compound; symmetry; system; measured; method; remark; result
AgLiPd2; #225; -; -; PET-OMat-S (machine-learned potential); without LO-TO splitting; highest Γ-point phonon frequency 312 cm^-1
NbO8TaV2; #71; -0.8% uniaxial strain along [001]; -; PBE; -; "lattice parameter a 6.059 Å; b 6.617 Å; cell parameter along the c axis 6.679 Å; crystallographic density Dx 6.247 g cm⁻³; mean nearest-neighbour distance 2.000 Å; distance from vanadium to the closest atom in its first coordination shell 1.995 Å"
CrGeMnP; #8; -1% uniaxial strain along [100]; -; LAK; doubtful; net magnetization 0.00 μ_B/atom
Ga2Al4NAs5; P3m1; -; -; PET-OMat-S (machine-learned potential); -; formation energy -0.37 eV/atom
cubic BaTiO3; Pm-3m; -; band gap 3.41 eV (thermal gap from high-temperature equilibrium conductivity (above 600 C), conductivity minimum vs PO2); MS2; -; calculated smallest valence-to-conduction band gap at the same k-point 2.230 eV
S3Se5Ta2W2; #156; -; -; HSE06; -; calculated band-gap energy 0.00 eV
Pb4Zr2Sb2O13; Imm2; -3.6% uniaxial strain along [100]; -; PBE0@PBE; -; calculated band-gap energy 3.21 eV
GaInSc2Se6; #164; -; -; optB88-vdW; -; formation energy -0.97 eV/atom
K2LiCoP2; Ibam; -; -; PBE; -; net magnetization 0.00 μ_B/atom
CaGaGeH; #156; +1% biaxial strain in the (0001) plane; -; LDA; -; "strain energy 1.913 meV/atom; mean in-plane stress σ∥ (positive = tensile) 1.826 GPa"
trilayer nickelate La4Ni3O8; -; +2% biaxial strain in the (001) plane, other dimensions held; -; PBE; -; net magnetization 0.12 μ_B/atom
AlGaIn2Sb4; #25; -; -; PBEsol; -; bulk elastic modulus 47 GPa
C5Si4Sn; #160; -1.6% uniaxial strain along [1-100]; -; PBEsol; -; "cell parameter along the c axis 39.23 Å; crystallographic density Dx 4.285 g cm⁻³; mean nearest-neighbour distance 1.897 Å; distance from tin to the closest atom in its first coordination shell 2.047 Å; longest Sn–neighbour distance in the first coordination sphere 2.190 Å; mean lateral strain ε_lat 0.276 %"
γ-MoC; P-6m2; -; -; PBE; -; min. optical phonon freq. at Γ (imag. as negative) 525.8 cm^-1
CdSe2Sn; #187; -; -; PBEsol; -; DOS within ~0.2 eV of EF 0.109 states/eV per atom
HfSe4Zr; #7; -; -; PBE; -; calculated band-gap energy 0.70 eV